According to GGA-PBEsol, a scandium substitutional on zirconium in Zr3PtNiAuZn3 (P3) (substitution level 1/9) has a density of states within about 0.4 eV of the Fermi level of 0.615 states/eV per atom.
According to r2SCAN+D3(BJ), LaAuSTe (R-3m) has a density of states within about 0.2 eV of the Fermi level of 0.024 states/eV per atom.
According to HSE, a slab model of the (11-20) surface of strontium mercury oxide SrHgO2 (about 12 Å thick, with cadmium in place of the outermost mercury) has a calculated band gap of 3.53 eV.
At the r²SCAN level, an arsenic substitutional on sulfur (next to 2 Hg and 4 Mg) in ordered Mg0.75Hg0.25S (Cmmm) (substitution level 1/16) (remark: doubtful: the moment doesn't fit the electron count, so bands are partly filled on this k-mesh) shows a net spin moment of the cell of 0.556 μB and a largest spin moment on one atom of 0.115 μB.
At the HSE level, a slab model of the (010) surface of manganese tetraboride (about 11 Å thick, with carbon in place of the outermost boron) shows a calculated band gap of 0.00 eV.
According to r2SCAN+D3(BJ)+SOC, an ordered W0.5Mo0.5Ge0.5Si1.5(0 1 0) slab (Cmcm) (7.9-Å-thick slab) has a work function of 4.53 eV.
At the GGA-PBEsol level, Cu substituting for Zn in ZnAl2Se3Te (P1) (1 in 5) (remark: doubtful: the moment doesn't fit the electron count, so bands are partly filled on this k-mesh) shows a net spin moment of the cell of 0.815 μB and a largest spin moment on one atom of 0.157 μB.
According to r2SCAN+rVV10, a sheet of MnNi2S6 (C2/m) (2 layers) has a calculated band gap of 0.29 eV.
According to r²SCAN, a palladium(IV) fluoride(1 0 0) slab (Fdd2) (6.9-Å-thick slab) has an electron affinity of 8.96 eV.
According to GGA-PBEsol, S substituting for Br in RbCaBrI2 (P21/m) (1 in 6) (remark: doubtful: the result may have an error that comes from the set-up or the analysis) has a largest spin moment on one atom of 0.539 μB.
At the DFT-LDA level, the (1 1 0) surface of MgScNi intermetallic (P4/mmm) (4.5-Å-thick slab) shows a calculated band gap of 0.00 eV.
At the HSE level, an ordered AlP0.5As0.5(1 0 0) slab (Pmn2_1) (7.9-Å-thick slab) shows a mean distance to the nearest neighbour of 2.350 Å, a distance between the film's outermost nuclei of 6.463 Å and a shortest distance between two atoms of 2.294 Å.
According to HSE, a tungsten substitutional on tantalum (site 3 of 3) in tantalum vanadium carbide Ta5V2C7 (R-3m) (20% W-doped) has a density of states within about 0.4 eV of the Fermi level of 0.336 states/eV per atom.
According to r²SCAN, the (10-10) surface of MnIr3Al2 intermetallic (P-3m1) (14.7-Å-thick slab) has a magnetic moment of 0.71 μB/atom.
According to r²SCAN, the (10-10) surface of yttrium aluminum telluride Y6AlTe2 (P-62m) (14.2-Å-thick slab) has a mean distance to the nearest neighbour of 3.086 Å, a distance between the film's outermost nuclei of 12.28 Å and a shortest distance between two atoms of 2.950 Å.
According to PBEsol+D3, InGa7AsP7 (Pmm2) (close pair) has a calculated widest gap near the Fermi level of 1.214 eV and a calculated gap between filled and empty levels of 1.214 eV.